DFT results

Pd2CuAu3In3 [P-62m]
functional: DFT-r2SCAN
interband ε2 at 3 eV: 10
interband ε2 at 5 eV: 6.4